Computed values

Formula; Symmetry; System; Theory; Result
(100)-oriented LaCoN3 surface; P-1; film thickness 4.0 Å; r2SCAN meta-GGA; calculated bandgap 0.53 eV
PbSiGe16C2; Pm; -; r2SCAN meta-GGA; DOS within ~0.4 eV of E_F 0.137 states/eV per atom
V2FeS4; C2/m; -; DFT (PBEsol); cell volume per atom 13.7 A^3/atom
(010)-oriented Fe2HfSi2 surface; Pbcm; film thickness 6.9 Å; PBEsol+DMFT; "max. long-lived d moment (PM state) 0.932 Bohr magnetons; largest equal-time local magnetic moment of any d shell 1.919 Bohr magnetons; ratio of the quasiparticle effective mass to the band mass 2.218"